First-principles data

Calculations on Ga3O3(PO4) in R3m with r²SCAN + spin-orbit coupling yield a valence spin splitting of 0.00 meV and a conduction spin splitting of 0.00 meV.
Calculations on Hg2TeO4 in C2/c with r²SCAN + spin-orbit coupling yield a valence spin splitting of 0.00 meV, a valence spin splitting coefficient α of 0.00 eV Å, a conduction spin splitting of 0.00 meV and a conduction spin splitting coefficient α of 0.00 eV Å.
With r²SCAN + spin-orbit coupling, we obtain for AuV3O9 in C2/c a valence spin splitting of 0.00 meV, a valence spin splitting coefficient α of 0.00 eV Å, a conduction spin splitting of 0.00 meV and a conduction spin splitting coefficient α of 0.00 eV Å.
Calculations on CsAgBaBr4 in P21/m with r²SCAN + spin-orbit coupling yield a valence spin splitting of 0.00 meV, a valence spin splitting coefficient α of 0.00 eV Å, a conduction spin splitting of 0.00 meV and a conduction spin splitting coefficient α of 0.00 eV Å.
Calculations on C7H14ClNO6 in P-1 with r²SCAN + spin-orbit coupling yield a valence spin splitting of 0.00 meV, a valence spin splitting coefficient α of 0.00 eV Å, a conduction spin splitting of 0.00 meV and a conduction spin splitting coefficient α of 0.00 eV Å.
Calculations on Ca2SeCl2 in R-3m with r²SCAN + spin-orbit coupling yield a valence spin splitting of 0.00 meV, a valence spin splitting coefficient α of 0.00 eV Å, a conduction spin splitting of 0.00 meV and a conduction spin splitting coefficient α of 0.00 eV Å.
With r²SCAN + spin-orbit coupling, we obtain for Ba6OSe3S2 in C2/m a valence spin splitting of 0.00 meV, a valence spin splitting coefficient α of 0.00 eV Å, a conduction spin splitting of 0.00 meV and a conduction spin splitting coefficient α of 0.00 eV Å.
With r²SCAN + spin-orbit coupling, we obtain for CH5B9Br5Cs in P4/nmm a valence spin splitting of 0.00 meV, a valence spin splitting coefficient α of 0.00 eV Å, a conduction spin splitting of 0.00 meV and a conduction spin splitting coefficient α of 0.00 eV Å.